Mg3Y2Lu2Co2 (Pm, no. 6) was studied in r2SCAN meta-GGA, where its volume equals 23.1 Å³/atom. GeSi4C2 (R3m, no. 160) (+1% biaxial strain in the (0001) plane) was studied in r2SCAN meta-GGA, where its volume equals 14.6 Å³/atom. Hf2Zr2CrN5 (Immm) (no spin) was studied in HSE06 hybrid DFT, where its calculated band gap equals 0.00 eV. LiBa2CuO4 (P4/mmm) was studied in DFT (PBEsol), where its volume equals 14.9 Å³/atom. C3H12AlN (R3m, no. 160) (at 2 GPa) was studied in MGGAC (remark: doubtful), where its hole mass (harmonic mean over directions) equals 2.470 m_e. TaNbPd (P4/nmm) (-1.5% biaxial strain in the (001) plane) was studied in PBEsol+DMFT, where its largest lasting moment of a d shell in the paramagnet equals 0.052 μB, its largest instantaneous moment of a d shell equals 1.725 μB and its mass enhancement of the quasiparticles equals 1.050. Within HSE06+D3(BJ), YOI (R-3m) (-2.4% biaxial strain in the (0001) plane) is found to have a calculated smallest direct gap of 3.174 eV. Within r2SCAN meta-GGA, TiWCo5Pt (Pmm2, no. 25) is found to have an elastic Debye temperature of 509.6 K. Pb3Hg3S2Te4 (P4mm) was studied in PET-OMat-S (machine-learned potential), where its lowest optical phonon at the zone centre (negative if imaginary) equals -89.52 cm⁻¹. MgCeNi2P2 (P-3m1, no. 164) was studied in PBEsol+U, where its density of states within about 0.2 eV of the Fermi level equals 0.616 states/eV per atom. Co2BiSbO8 (Immm, no. 71) was studied in MACE-MPA-0 (machine-learned potential), where its lowest optical phonon at the zone centre (negative if imaginary) equals 52.47 cm⁻¹. Within DFT (PBEsol), Ni3Au (P6_3/mmc, no. 194) (on the lattice of Ni3In) is found to have a bulk modulus of 173 GPa. Within PET-OMat-S (machine-learned potential), MgScIr4 (F-43m, no. 216) (+1% uniaxial strain along [111]) is found to have a volume of 16.9 Å³/atom. Within HSE06 hybrid DFT, TiCr2RuC2 (P6_3/mmc, no. 194) is found to have a calculated band gap of 0.00 eV. Within revTPSS, Sc6WO12 (R-3, no. 148) (remark: doubtful) is found to have a mean electron mass of 4.18 m_e. NaAc2RuSe6 (Fm-3m) was studied in r2SCAN meta-GGA (remark: not the ground state), where its density equals 6.804 g/cm³, its mean distance to the nearest neighbour equals 2.682 Å, its lattice constant a equals 10.09 Å and its mean distance from the Ru site to its 6 nearest neighbours equals 2.440 Å.